At the rev-vdW-DF2 level, Mo(C$_6$H$_6$)(CO)(a) → Mo(CO)(a) + C$_6$H$_6$(a) on the molybdenum (110) surface (remark: close to its periodic image, so may depend on the cell's size) shows a TS Mo···C distance (bond cleavage) of 3.31 angstrom, a ν‡ (magnitude of the imaginary frequency, fixed slab) of 100 cm-1, a net Bader charge of the adsorbate at the transition state of -1.95 e and a ΔE$_{ZPE}$‡ for the forward reaction of -0.01 eV.